Computed values

compound & space group & functional & remark & formation energy [eV per atom] \\
\hline
Nb2MnPd & P4/mmm & DFT-HSE06 & doubtful: it includes the strain energy of another functional's geometry & 0.16 \\
rhodium nickel telluride (RhNi2Te6) & P-31m & optPBE-vdW & doubtful: it includes the strain energy of another functional's geometry & -0.25 \\
Ba2HgAsP & Cmc21 & MACE-MPA-0 (machine-learned potential) & - & -0.83 \\
intermetallic Sc3Pd2Zn3 & P-62m & MACE-MPA-0 (machine-learned potential) & - & -0.59 \\
HfCrP & P-62m & DFT-r2SCAN & doubtful: it includes the strain energy of another functional's geometry & -0.89 \\
indium gallium telluride (In2GaTe3) & C2/m & DFT-PBEsol & - & -0.26 \\
intermetallic TaW7 & Pm-3 & revTPSS & doubtful: it includes the strain energy of another functional's geometry & 0.12 \\
Zr2Al2Si2C5 & R-3m & DFT-PBEsol & - & -0.35 \\
Cu6SbAsSe8 & Amm2 & mBEEF & doubtful: it includes the strain energy of another functional's geometry & -0.09 \\
Ge4Sn5SiC6 & Cm & DFT-PBEsol & - & 0.60 \\
Fe3Pt4Ni2 & C2/m & AM05 & doubtful: it includes the strain energy of another functional's geometry & -0.15 \\
intermetallic Mg6Pt8ZnCd & Cmmm & DFT-r2SCAN & - & -0.82 \\